Q: What does r²SCAN+rVV10 give for a lone Mo adatom on two epitaxial Cu monolayers strained to the in-plane lattice of the underlying Ru(0001) (remark: not checked against measurements; a lower site may have been missed; the adatom is metastable, as it's lower once it enters or rearranges the surface; functionals disagree on its spin; the added element's arrangement is assumed)?
A: The adatom migration barrier for hopping in the most favorable direction is 0.013 eV.

Task: estimate the rev-vdW-DF2 result for SiH2N(CH3)2(a) → N(CH3)2(a) + SiH2(a) on the molybdenum (110) surface (remark: this method missed its lab check).
Answer: transition-state energy relative to the adsorbed reactant 0.44 eV

Task: estimate the r²SCAN+rVV10 result for a 5-atom Nb cluster on W(110) (lowest form found, unreacted with the surface) (remark: this method missed its lab check).
Answer: Eb/n relative to isolated adatoms (positive = attractive) 0.42 eV, binding energy of one atom to the rest of the adsorbed cluster, relative to an isolated adatom (positive if bound) 0.44 eV, excess energy per atom relative to the bulk metal 0.02 eV, average energy per atom needed to remove all atoms of the cluster from the surface to vacuum as free atoms 6.74 eV and ΔE of fission into supported clusters of size 3 and 2 0.66 eV

Task: estimate the LAK on r²SCAN geometries result for an O atom (bonded to 1 In and 2 Zn; 2.85 Å from the defect) at an O vacancy holding two H (charge 0; as two H on metals; the missing O was bonded to 1 Ga and 2 Zn; nearest metals Ga at 1.8 Å, Zn at 2.0 Å, Zn at 2.8 Å, In at 2.9 Å and Ga at 3.7 Å) in InGaZnO4 (amorphous, low density, 4.75 g/cm³) (remark: such values missed their lab check; a learned potential made the glass).
Answer: ¹⁷O quadrupole coupling C_Q (eQV_zz/h) 5.23 MHz

Q: What does HSE06 give for the fluorine-on-oxygen substitutional defect in amorphous indium-gallium-zinc oxide (In:Ga:Zn molar ratio of 3:2:1) (at an O site originally bonded to Ga at 1.88 Å, Zn at 2.15 Å, In at 2.17 Å, Ga at 2.25 Å) (remark: a learned potential made the glass; not checked against measurements; one site in one model)?
A: The ΔE_rxn of O vacancy filling (½F2 reference, charge 0 → +1, EF = EC, negative when favored) is -3.96 eV and the ΔE_rxn of O vacancy filling (½F2 reference, charge +2 → +1, EF = EC, negative when favored) is -4.39 eV.

Q: What does one-shot HSE06 on r²SCAN+rVV10 orbitals and geometries give for a free-standing β-Ga2O3 (100) slab (C2/m phase) with 6 cation layers (hkl for a 12.2 × 3.0 × 5.8 Å cell, ε_biax = +2%, bare) (remark: this method missed its lab check; the k-mesh can miss a band edge)?
A: The average bulk-referenced IP of the two surfaces is 8.09 eV.

Task: estimate the r²SCAN-D4/SMD//B3LYP-D4 result for the aq. reaction producing H2O + GeF(OH)(GeH3)2 from H2O2 + GeHF(GeH3)2 (undissociated solutes at 1 mol L⁻¹ in pure water, no explicit solvent molecules) (remark: checked against only a few measurements).
Answer: G(products) − G(reactants) at 25 °C -373.7 kJ mol⁻¹

Task: estimate the r2SCAN result for the 17 O atoms (those within 4 Å of the defect) at an O vacancy holding two H (charge 0; as two H on metals; the missing O was bonded to 1 In, 1 Ga and 2 Zn; nearest metals In at 1.9 Å, Ga at 2.0 Å, Zn at 2.1 Å, Zn at 2.2 Å and Zn at 3.6 Å) in a-InGaZnO (In:Ga:Zn = 2:1:1) (remark: not checked against measurements; a learned potential made the glass).
Answer: average O 1s XPS binding-energy shift (initial-state approximation, referenced to the same atoms without the defect) 0.04 eV

Q: What does transition-state theory on optB88-vdW//r²SCAN+rVV10 give for the reaction C5H4N* + H2O → pyridine + OH* at a full inhibitor layer of pyridine (bound by pyridine → C5H4N* + ½ H2; 4.7 per nm²) on clean Cu(111) (1.48 nm² supercell, gas pressure 10 Pa) (remark: r2SCAN+rVV10 missed its lab check on layers' densities and losses)?
A: The Ea,des of the gaseous product at 250 °C (Arrhenius) is 0.63 eV and the log10 of the desorption rate constant of the gaseous product in s⁻¹ at 250 °C is 11.3.

Task: estimate the HSE06 result for wz-GaN with a cation-site Gd concentration of 50% (fully relaxed, single Ga24Gd24N48 SQS, single domain) (remark: the same calculation in r2SCAN+rVV10 missed its lab check).
Answer: piezoelectric strain coefficient d33,f of a laterally clamped film, along c 13.07 pm/V

Task: estimate the HSE06-D3(BJ) result for the band of the symmetric Si-C stretch of CH3 bonded to Si (mixed with the skeletal bend at Al bonded to six O; one mode per cell) at the reacting site after the step O-H* + SiMe3Cl → O-SiMe3* + HCl on hydroxylated α-Al2O3(0001) surface with 15.3 bridging OH groups per nm² (supercell cross-section 1.4 nm²) (remark: the product may have lower forms).
Answer: average bond length for the stretching mode 1.881 Å

Task: estimate the r²SCAN+rVV10 result for the reaction SnH4(g) → SnH3* + H* (dissociative adsorption) at two neighbouring rebonded atoms at a step's foot (bare Si and bare Si) on clean 2×1-reconstructed Si(001) surface containing rebonded SB steps (periodic surface cell, 4.73 nm²) (remark: this method missed its lab check on barriers; no saddle was found; the steps were kept buckled, though a level form with spins is lower in some methods).
Answer: E_act, measured from the start of the reaction coordinate 0.00 eV

Task: estimate the HSE06 ΔSCF on r²SCAN geometries result for an O atom (neighbours Ga at 1.91 Å (which has 4 O), Zn at 2.01 Å (4 O), Zn at 2.06 Å (3 O), In at 2.19 Å (4 O); 2.62 Å from the defect) at an O vacancy holding one H (charge +1; as H on metal; the missing O was bonded to 2 In and 2 Zn; nearest metals Zn at 1.8 Å, In at 2.1 Å, In at 2.3 Å, Zn at 2.5 Å and In at 3.1 Å) in a-InGaZnO (In:Ga:Zn = 1:1:2) (remark: not checked against measurements; a learned potential made the glass; without the cell's charged background, about 0.2 eV higher per unit of positive charge).
Answer: O 1s chemical shift in binding energy, referenced to the average of all O sites in the defect-free film 0.80 eV

Q: What does r2SCAN give for a Zn atom (bonded to 4 O; 2.93 Å from the defect) at interstitial H (charge +1; as a hydroxyl; nearest metals Ga at 2.4 Å, Zn at 2.5 Å, Zn at 2.8 Å, Zn at 2.9 Å and Zn at 2.9 Å) in a-InGaZnO (In:Ga:Zn = 1:3:2) (remark: such values missed their lab check; a learned potential made the glass)?
A: The ⁶⁷Zn quadrupole coupling constant (C_Q) is -17.9 MHz and the EFG tensor asymmetry is 0.87.

Q: What does scalar-relativistic r²SCAN give for the isolated neutral Al–Ir diatomic system (energetically lowest electronic state obtained)?
A: The ΔE from the lowest to the next-lowest electronic configuration found at R = 0.3 Å is 0.27 eV, the ΔE from the lowest to the next-lowest electronic configuration found at R = 0.35 Å is 0.76 eV, the ΔE from the lowest to the next-lowest electronic configuration found at R = 0.4 Å is 0.03 eV, the ΔE from the lowest to the next-lowest electronic configuration found at R = 0.5 Å is 0.64 eV, the ΔE from the lowest to the next-lowest electronic configuration found at R = 0.6 Å is 0.64 eV and the ΔE from the lowest to the next-lowest electronic configuration found at R = 0.7 Å is 0.03 eV.

Q: What does PBE0-D3(BJ)//ωB97X-D3(BJ) give for the gas-phase ligand exchange ZrF4 + AlH(CH3)2 → ZrHF3 + Al(CH3)2F (remark: not checked against measurements)?
A: The ΔH of reaction at 298 K is 26.4 kJ mol⁻¹.

Q: What does PBEsol give for wurtzite AlN with 12.5% Ca and 12.5% Si on the cation sublattice (fully relaxed, single Al36Ca6Si6N48 SQS, single domain) (remark: the same calculation in r2SCAN+rVV10 missed its lab check)?
A: The piezoelectric strain constant d33 is 7.3 pm/V, the piezoelectric strain constant d31 is -3.0 pm/V, the piezoelectric strain constant d15 is -4.3 pm/V and the piezoelectric strain coefficient d33,f of a laterally clamped film, along c is 5.08 pm/V.

Q: What does r2SCAN give for Fe_Al in ruthenium monoaluminide (Pm-3m, No. 221)?
A: The defect relaxation volume (216-site supercell) is -1.1 Å^3, the minimum interatomic distance between the defect atom and Ru is 2.56 Å, the Bader charge on the Fe point-defect atom is 0.53 e and the on-site magnetic moment of the Fe point defect, component along the net moment of the supercell is 2.78 μB.

Task: estimate the transition-state theory on ωB97M-V//r²SCAN+rVV10 result for the reaction HfCl4 → HfCl3* + Cl* at a full inhibitor layer of butylamine (bound by BuNH2 + OH* → C4H10N* + H2O; 4.2 per nm²) on amorphous HfO2 with 6.7 OH per nm² (1.19 nm² cell, gas at 10 Pa) (remark: not checked against measurements; from a constrained structure, not a true saddle; one patch of a glass that a learned potential made; other bonds change too; with estimated vibrations).
Answer: decadic logarithm of the reverse reaction rate constant, k in s⁻¹, at 250 °C 6.2 and log10 of the forward rate per site in s⁻¹ at 250 °C, ignoring the reverse reaction 4.1

Q: What does ωB97M-V//PBE0-D3(BJ) give for the gas-phase reaction MgMe2 → MgMe + Me (remark: not checked against measurements)?
A: The bond strength as the dissociation enthalpy at T = 298 K is 275.3 kJ mol⁻¹, the ΔG (298 K, 1 bar) is 235 kJ mol⁻¹, the ΔG (500 K, 1 bar) is 207 kJ mol⁻¹ and the ΔG (700 K, 1 bar) is 178 kJ mol⁻¹.

Q: What does ωB97M-V/SMD//B3LYP-D4 with 12 explicit outer waters give for the aqueous equilibrium [VO2(OH)2]⁻ + Cl⁻ + H⁺ ⇌ [VO2Cl(OH)]⁻ + H2O (remark: not checked against measurements, and ωB97M-V/SMD's mean absolute error on binding constants is 1.8 log units)?
A: The logarithm of the equilibrium constant (log_10 K) at 25 °C is 0.5 and the ΔG° of reaction at 25 °C is -3.0 kJ mol⁻¹.

Task: estimate the r2SCAN result for the (11-24) twin plane in WC-type WC (remark: not checked against measurements; a lower structure may exist).
Answer: W_sep (work of separation) 5.13 J/m²

Q: What does r²SCAN molecular dynamics give for the recoil ejection of N from the surface of bare β-Si3N4(10-10) (N recoil perpendicular to and away from the surface, outermost site, 2 N–Si surface bonds, cell area 1.32 nm², 0 K) (remark: not checked against measurements; from the kinematics of one elastic head-on hit from behind, so not a sputtering threshold)?
A: The minimum incident He ion energy to reach the recoil threshold is 14.1 eV, the minimum incident Ne ion energy to reach the recoil threshold is 10.0 eV, the minimum incident Ar ion energy to reach the recoil threshold is 12.6 eV, the minimum incident Kr ion energy to reach the recoil threshold is 19.8 eV, the minimum incident Xe ion energy to reach the recoil threshold is 27.9 eV and the electron energy Ee required to produce the threshold recoil in a head-on elastic collision is 58.7 keV.

Q: What does B2GP-PLYP-D3(BJ)//ωB97X-D3(BJ) give for the gas-phase dissociative electron attachment e⁻ + MnCp(NH2) → Mn(NH2) + Cp⁻ (remark: not checked against measurements; a ground state's spin is unsure)?
A: The thermochemical threshold at 0 K is 1.60 eV.

Task: estimate the r²SCAN+rVV10//rev-vdW-DF2 result for CH3C(ads) → CH3(ads) + C(ads) on mixed-terminated (N/Ti) TiN(100) (remark: not checked against measurements).
Answer: ΔEr (each adsorbed species calculated separately) 0.70 eV

Task: estimate the r²SCAN on r²SCAN+rVV10 geometries result for a Cl atom (bonded to Mo, and to Si of the surface) of intact adsorbed MoOCl4 on dried amorphous SiO2 substrate with exposed, strained silicon sites and 1.4 × 10¹⁴ free OH groups per cm² (θ = 0.69 nm⁻²) (remark: one small patch, and a learned potential made the glass; the surface is metastable, as it has a lower form; at best metastable, as a reacted form is lower).
Answer: ground-state Bader charge of Cl -0.61 e, atoms-in-molecules (AIM) charge on Cl with the core vacancy present and its charge counted 0.03 e and Bader electrons gained by the adsorbate upon core-hole creation (overestimates the charge transfer) 0.16

Task: estimate the r²SCAN+rVV10 result for initially bare MgO(100), after adsorbing 5.7 HF per nm² (1.41 nm² cell) (remark: a rebuilt layer, which a real surface needn't reach; from a provisional projection).
Answer: mean ICOHP for F-Mg pairs where the added F binds to 3 Mg -1.20 eV and average covalent bond order ICOBI between F and Mg for newly added F bonded to 3 Mg 0.10

Q: What does ωB97M-V//ωB97X-D3(BJ) give for the gas-phase dissociative electron attachment e⁻ + C2H3Cl → C2H3⁻ + Cl (parent molecule: chloroethylene) (remark: not checked against measurements)?
A: The thermochemical threshold at 0 K is 3.37 eV.

Q: What does r²SCAN+rVV10 give for single Al atom on free-standing pristine h-BN monolayer (remark: this method missed its lab check)?
A: The binding strength at the deepest site, measured from the isolated atom (positive if bound) is 0.30 eV, the ETS (through-sheet penetration, free atom = 0) is 5.40 eV, the most favorable site energy measured from bulk aluminum is 3.44 eV and the energy of the penetration transition state referenced to bulk Al is 9.13 eV.

Task: estimate the HSE06 (partly with r²SCAN force constants) + T-matrix and Boltzmann transport result for Ta on Zn's site in wurtzite ZnO (P63mc) (charge +3, no free-carrier scattering, 1e20 defects/cm³, averaged over directions) (remark: the same calculation in r2SCAN missed its lab check on dopants that give free carriers; the defect's scattering is probably a little low).
Answer: LTC at 300 K with a 20 nm boundary MFP 7.29 W m-1 K-1, LTC at 300 K with a 100 nm boundary MFP 11.2 W m-1 K-1 and LTC at 300 K with a 1000 nm boundary MFP 16.0 W m-1 K-1

Task: estimate the r2SCAN result for the hcp Ru(0001) / 7.2 O atoms per nm² / CsCl-type RuAl(110) junction (listed from the bottom up, matched at 15:8 surface cells, strained by up to 2%, close-packed rows parallel) (remark: an idealized interface; a lower structure may exist).
Answer: net Bader charge per unit area of the O -11.8 e/nm²

Task: estimate the optB88-vdW//rev-vdW-DF2 result for cyclo[CH2CH2CH2CH2CHCH] adsorbed on Si/Ti-terminated C54-TiSi2(131) (axes a < b < c) (remark: the same calculation in rev-vdW-DF2 missed its lab check).
Answer: binding energy to the surface (negative if bound) -1.18 eV and formation energy ΔEf with respect to gaseous CH4 and H2 4.03 eV